crystal; system; method; remark; result
a-HfO2 with OH coverage of 6.7 nm⁻²; "surface O atom (bonded to H and Hf, and to Mg of the adsorbate; 1.2 Å below the adsorbate-free surface's top heavy atom; one of 2 alike) beside intact adsorbed MgCp2, coverage 0.84 per nm²"; HSE06 ΔSCF on r²SCAN+rVV10 geometries; "its lab check passed, but had no case like this; one small patch, and a learned potential made the glass; partly dissociated, with a bond stretched by over 18%"; "oxygen 1s ionisation energy referred to the adsorbate-free surface's vacuum level after calibration against a single measured line 535.47 eV; O 1s binding energy shift relative to the substrate peak 1.12 eV"
(101) surface of α-cristobalite SiO2 with a single-silanol density of 4.9 nm⁻²; "O atom (in C5MoO5; bonded to C; accepting an H bond from O; one of 4 alike) of the adsorbed product of the step Mo(CO)6 → Mo(CO)5* + CO, coverage 0.61 per nm²"; r²SCAN ΔSCF on r²SCAN+rVV10 geometries; "its lab check passed, but had no case like this; the product may have lower forms"; "oxygen 1s ionisation energy referred to the adsorbate-free surface's vacuum level after calibration against a single measured line 538.74 eV; O 1s binding energy shift relative to the substrate peak 0.77 eV; initial-state term of ΔEB(O 1s) relative to the substrate line 1.59 eV; ΔBE_final(O 1s) vs. substrate peak -0.82 eV"
pristine iridium (111) substrate; "O atom (in CO; bonded to C; one of 2 alike) of reacted Cr(CO)6 (split into C4CrO4 (on Ir) and 2 × CO (on Ir)), coverage 0.98 per nm²"; r²SCAN ΔSCF on r²SCAN+rVV10 geometries; "its lab check passed, but had no case like this; other products may be lower"; O 1s XPS peak position on a Fermi-referenced binding-energy scale calibrated with one measured line 532.06 eV
hydroxylated α-Al2O3 (0001) facet with bridge-bonded OH at a surface concentration of 15.3/nm²; -; r²SCAN ΔSCF on r²SCAN+rVV10 geometries; -; oxygen 1s ionisation energy (interior line, approx. 4 Å below the surface, relative to vacuum, calibrated against a single measured line) 534.24 eV
a-InGaZnO4 with OH coverage of 6.9 nm⁻²; "surface O atom (bonded to Ga, and to Si of the adsorbate; 0.5 Å above the adsorbate-free surface's top heavy atom) beside the adsorbed product of the step O-Si(SiCl3)Cl2* + H2O → O-Si(SiCl3)Cl(OH)* + HCl (earlier: Si2Cl6 binds at O-H and loses Cl as HCl; SiCl3 = trichlorosilyl), coverage 0.86 per nm²"; r²SCAN ΔSCF on r²SCAN+rVV10 geometries; "its lab check passed, but had no case like this; one small patch, and a learned potential made the glass; the surface is metastable, as it has a lower form; the product may have lower forms"; "oxygen 1s ionisation energy referred to the adsorbate-free surface's vacuum level after calibration against a single measured line 536.14 eV; O 1s binding energy shift relative to the substrate peak 1.59 eV; initial-state term of ΔEB(O 1s) relative to the substrate line 0.51 eV; ΔBE_final(O 1s) vs. substrate peak 1.08 eV"
Ru(0001), with a quarter layer of O in hcp hollows (2×2); "O atom (in C5O5W; bonded to C, and to Ru of the surface; one of 2 alike) of reacted W(CO)6 (split into C5O5W (on Ru) and CO (on Ru)), coverage 0.99 per nm²"; RPBE ΔSCF on r²SCAN+rVV10 geometries; "its lab check passed, but had no case like this; other products may be lower"; O 1s XPS peak position on a Fermi-referenced binding-energy scale calibrated with one measured line 531.33 eV
W(110)/m-HfO2(010)/W(110) stack with 5.6 extra O atoms per nm²; "O atom (bonded to 1 Al at 2.00 Å, 2 W at 2.12 to 2.33 Å and 1 Hf at 2.28 Å; bonded to the added Al; 1.8 Å into the monoclinic HfO2(010) from the electrode's outer plane) at Al on Hf's site (3.0 Å into the monoclinic HfO2(010) from the electrode's outer plane) in a stack"; LAK ΔSCF on r²SCAN geometries; "atoms' shifts narrowly missed their lab check; one small model of the interface; the oxide's binding energies are probably too high"; Fermi-level-referenced O 1s binding energy (calibrated with one measured line) 530.45 eV
hydroxylated monoclinic ZrO2 (-111) facet with 4.5 μ-OH groups per nm²; "surface O atom (bonded to 3 Zr, and to Hf of the adsorbate; 0.9 Å below the adsorbate-free surface's top heavy atom) beside the adsorbed product of the step O-H* + Hf(NMe2)4 → O-Hf(NMe2)3* + HNMe2, coverage 0.75 per nm²"; r²SCAN ΔSCF on r²SCAN+rVV10 geometries; "its lab check passed, but had no case like this; the product may have lower forms"; "oxygen 1s ionisation energy referred to the adsorbate-free surface's vacuum level after calibration against a single measured line 534.61 eV; O 1s binding energy shift relative to the substrate peak -0.05 eV; initial-state term of ΔEB(O 1s) relative to the substrate line -0.02 eV; ΔBE_final(O 1s) vs. substrate peak -0.03 eV"
pristine rhodium (111) substrate; O atom (bonded to S) of intact adsorbed SO2, coverage 1.01 per nm²; PBEsol ΔSCF on r²SCAN+rVV10 geometries; -; O 1s XPS peak position on a Fermi-referenced binding-energy scale calibrated with one measured line 530.09 eV
bare Mo(110); "O atom (in ClMoO; bonded to Mo, and to 3 Mo of the surface) of reacted MoOCl4 (split into ClMoO (on Mo) and 3 × Cl (on Mo)), coverage 0.89 per nm²"; PBEsol ΔSCF on r²SCAN+rVV10 geometries; "its lab check passed, but had no case like this; other products may be lower"; O 1s XPS peak position on a Fermi-referenced binding-energy scale calibrated with one measured line 531.09 eV
gaseous formic acid (HCOOH); O atom (bonded to H and C), isolated molecule; r²SCAN ΔSCF on r²SCAN+rVV10 geometries; -; "O 1s photoelectron peak position on a vacuum-referenced binding-energy scale calibrated with one experimental line 540.75 eV; O 1s binding energy shift relative to O bonded to 2 H in gas-phase H2O 0.86 eV; O 1s CLS in the initial-state approximation, relative to O bonded to 2 H in an isolated H2O molecule 1.72 eV; O 1s core-level shift minus its initial-state part, relative to O bonded to 2 H in gas-phase H2O -0.86 eV"
CoSi2(111) without adsorbates, its outer trilayer consisting of one Co plane between two Si planes; O atom (bonded to N, and to Si of the surface) of intact adsorbed N2O, coverage 0.91 per nm²; r²SCAN ΔSCF on r²SCAN+rVV10 geometries; "its lab check passed, but had no case like this; at best metastable, as a reacted form is lower"; O 1s XPS peak position on a Fermi-referenced binding-energy scale calibrated with one measured line 531.36 eV